DFT results

* Ta3C2 (space group R-3m), (01-15) surface: r2SCAN work function 4.01 eV
* BaSr3Ag4Bi4(1 0 0) slab (space group #12): r2SCAN+rVV10 work function 1.56 eV
* V2PdAu2(3 1 -1) slab (space group #12): r2SCAN work function 4.58 eV
* Hf2MnIn(1 0 2) slab (space group #123): r2SCAN work function 4.27 eV
* MoFe3Al6Si2(10-11) slab (space group #166): r2SCAN work function 4.58 eV
* Nb2VSe8S(1 0 -1) slab (space group #11): r2SCAN+rVV10 work function 5.17 eV
* Ga2Ge2Te(1 1 2) slab (space group #141): r2SCAN work function 4.71 eV
* NiAs-type manganese monoantimonide(10-10) slab: r2SCAN work function 4.64 eV
* Nb2Mn(1 0 1) slab (space group #139), NM calculation: r2SCAN work function 3.28 eV
* Mn4Pt2Zn2C(1 1 2) slab (space group #123): r2SCAN work function 4.58 eV
* MnOs2O6 (space group C2/m), (11-1) surface: r2SCAN work function 5.45 eV
* ZrReSi(2 1 0) slab (space group #62): r2SCAN work function 4.34 eV
* NiTh4N3(1 1 1) slab (space group #63), NM calculation: r2SCAN work function 2.60 eV
* NdMo2O7(1 0 0) slab (space group #62): r2SCAN work function 6.41 eV
* ScCr6IrTe12 (space group P-31m), (10-10) surface: r2SCAN work function 4.92 eV
* Mn2Fe3(0 0 1) slab (space group #67): r2SCAN work function 3.93 eV